{"compound": "CuCrO2", "space_group": "R-3m", "system": "(01-12) surface", "method": "r2SCAN+U+rVV10", "surface energy [J/m2]": 1.39}
{"compound": "Nb2ZrTe6", "space_group": "C2/m, monoclinic", "system": "(20-1) slab", "method": "r2SCAN+D4", "surface energy [J/m2]": 0.16}
{"compound": "BiNi2Nd5", "space_group": "I4/mcm, tetragonal", "system": "(112) slab", "method": "r²SCAN", "surface energy [J/m2]": 0.85}
{"compound": "Zn5Ag5Ba2", "space_group": "Amm2, orthorhombic", "system": "(011) slab", "method": "r2SCAN+rVV10", "surface energy [J/m2]": 0.87}
{"compound": "Sc2GeS", "space_group": "I4_1/amd, tetragonal", "system": "(100) slab", "method": "r2SCAN+rVV10", "surface energy [J/m2]": 0.95}
{"compound": "LaGeBO5", "space_group": "P31", "system": "(10-10) surface", "method": "r2SCAN+rVV10", "surface energy [J/m2]": 1.19}
{"compound": "Fe5Co4", "space_group": "I4/mmm", "system": "(109) surface", "method": "r²SCAN", "surface energy [J/m2]": 2.67}
{"compound": "Hf3Bi2Sb", "space_group": "Cmcm", "system": "(010) surface", "method": "r2SCAN+rVV10", "surface energy [J/m2]": 0.93}
{"compound": "Sc2InS4", "space_group": "Fd-3m", "system": "(111) surface", "method": "r²SCAN", "surface energy [J/m2]": 0.45}
{"compound": "L21 AlNbCo2", "system": "(331) slab", "method": "r²SCAN", "surface energy [J/m2]": 2.87}
{"compound": "GaAg2Ca", "space_group": "Pnma, orthorhombic", "system": "(201) slab", "method": "r²SCAN", "surface energy [J/m2]": 0.87}
{"compound": "CdAg2SiTe4", "space_group": "I-42m, tetragonal", "system": "(102) slab", "method": "r²SCAN", "surface energy [J/m2]": 0.29}
{"compound": "Pt2Mo", "space_group": "Immm, orthorhombic", "system": "(001) slab", "method": "r²SCAN", "surface energy [J/m2]": 2.50}
{"compound": "calcium magnesium silicide", "space_group": "Pnma, orthorhombic", "system": "(100) slab", "method": "GGA-PBEsol", "surface energy [J/m2]": 0.93}
{"compound": "InVO4", "space_group": "Cmcm", "system": "(112) surface", "method": "r2SCAN+U", "surface energy [J/m2]": 0.81}
{"compound": "Pd4W", "space_group": "R-3m, rhombohedral", "system": "(0001) slab", "method": "r²SCAN", "surface energy [J/m2]": 1.39}
{"compound": "YZrRu2", "space_group": "P4/mmm", "system": "(103) surface", "method": "r2SCAN+rVV10", "surface energy [J/m2]": 2.37}
{"compound": "PdZr5Sb3", "space_group": "P6_3/mcm, hexagonal", "system": "(0001) slab", "method": "r²SCAN", "surface energy [J/m2]": 1.41}
{"compound": "ZnCr2O4", "space_group": "Fd-3m", "system": "(310) surface", "method": "r2SCAN+U", "remark": "may be polar", "surface energy [J/m2]": 2.02}
{"compound": "Ti2Rh3Cu", "space_group": "P4/mmm", "system": "(001) surface", "method": "r²SCAN", "surface energy [J/m2]": 2.06}
{"compound": "ZnHf3O", "space_group": "Cmcm, orthorhombic", "system": "(001) slab", "method": "r2SCAN+rVV10", "surface energy [J/m2]": 2.30}
{"compound": "MgCaSrP2", "space_group": "Cmc2_1, orthorhombic", "system": "(001) slab", "method": "r²SCAN", "remark": "may be polar", "surface energy [J/m2]": 0.82}
{"compound": "CsCl-type cesium fluoride", "space_group": "Pm-3m, cubic", "system": "(111) slab", "method": "r²SCAN", "remark": "perhaps lowered by a distortion", "surface energy [J/m2]": 0.22}
{"compound": "PbPd4Sb3", "space_group": "Imm2, orthorhombic", "system": "(101) slab", "method": "r²SCAN", "surface energy [J/m2]": 0.80}